DFT results

monoclinic hafnium oxide (P2_1/c), Hf-site Re (ReHf), μ_tot(q = -3) = 0 μB, μ_tot(q = -4) = 1 μB, q = -3 in a metastable atomic configuration
functional: DD-r²SCAN
remark: one charge is never the lowest (negative U); a lower electronic state was found
generalised configuration coordinate offset ΔQ between the -3 and -4 charge states: 2.57 amu^½ Å
max. atomic displacement, -3/-4: 0.17 Å